monoclinic Cu2AuAl2 (C2/m, #12) by DFT (r2SCAN) => Cu–Al nearest-neighbor distance 2.55 Å, Au–Al nearest-neighbor distance 2.67 Å
tetragonal CrMnPd4Ga2 (P4/mmm, #123) by DFT (r2SCAN) => ħω_p 4.23 eV, Fermi-surface rms average of v_F 5.43 ×10⁵ m/s, interconnect figure of merit ρλ 16.7 ×10⁻¹⁶ Ω m², smallest intraband plasma frequency 4.06 eV, largest principal value of ω_p 4.55 eV, best-axis ρλ 16.3 ×10⁻¹⁶ Ω m²